Computed values

- t-HfO2, -3% biaxial strain in the (110) plane: HSE computed band-gap energy 6.20 eV [expt.: unstrained HfO2 (amorphous): band gap 5.7 eV (electron energy loss spectroscopy)]
- orthorhombic CaPtPb2O6 in Cmmm, +1.5% uniaxial strain along [100]: MS-B86bl computed band-gap energy 0.00 eV
- InGaO3 in R3c, +1.5% biaxial strain in the (0001) plane: HSE computed band-gap energy 3.22 eV [expt.: unstrained InGaO3 (β-Ga2O3 type, C2/m): band gap 3.3 eV (approximate)]
- monoclinic In2CuSn in Pm: rev-vdW-DF2 computed band-gap energy 0.00 eV
- cubic YPdP in F-43m: GW (G0W0 from HSE06) computed band-gap energy 1.04 eV
- trigonal Mo3S5Se in P3m1: RS-DDH computed band-gap energy 1.02 eV
- monoclinic NaLiBF5 in C2/c: DSH computed band-gap energy 14.38 eV
- monoclinic ordered In0.5Al0.5S0.5Te0.5 in Pm, +0.5% biaxial strain in the (001) plane: r2SCAN0 computed band-gap energy 2.02 eV
- Cu2MnSiSe4 in I-42m, +0.8% biaxial strain in the (001) plane: HSE computed band-gap energy 1.81 eV
- trigonal Ru3Ge2 in P-3m1: optB88-vdW computed band-gap energy 0.00 eV
- monoclinic ordered In0.5Ga0.5Al2PBi2 in Cm: optB86b-vdW computed band-gap energy 0.00 eV
- orthorhombic ordered Ba0.5Ca0.5IrGe3 in Amm2, at 12 GPa: HSE computed band-gap energy 0.00 eV